Computed values

Li6AsPO8 (space group P23, no. 195) was studied in rSCAN, where its theoretical minimum direct energy gap equals 5.347 eV. GeSi13 (space group R3m, no. 160) (under biaxial strain of +1.2% in the (0001) plane) was studied in GGA-PBEsol, where its volume per atom equals 20.6 Å³/atom. Within B3LYP, InGa2P3 (space group P3m1, no. 156) is found to have a theoretical bandgap of 2.13 eV. CrCo3Tl2Se4 (space group P-4m2, no. 115) was studied in LDA (remark: doubtful), where its magnetic moment per atom equals 0.37 Bohr magnetons per atom. Within GGA-PBEsol, a two-dimensional (2D) nanosheet of H2FeO2 (biaxial in-plane strain ε = -1%) (remark: without LO-TO splitting) is found to have a maximum zone-center phonon frequency (no LO-TO splitting) of 3655 cm-1. Within RPBE, YSc2Al2N5 (space group R-3m) (remark: doubtful: it includes the strain energy of another functional's geometry) is found to have a formation energy of -1.27 eV/atom. LuH2 (space group Fm-3m, no. 225) (keeping the LaH2 lattice) was studied in PET-OMat-S (machine-learned potential), where its longitudinal acoustic velocity (polycrystalline average) equals 2.978 km/s, its transverse wave speed cT in a polycrystalline solid equals 2.125 km/s and its Debye temperature derived from elastic moduli equals 277.4 K. Within SevenNet-l3i5 (machine-learned potential), CoNi2WO6 (space group R3, no. 146) is found to have a c44 of 52.19 GPa.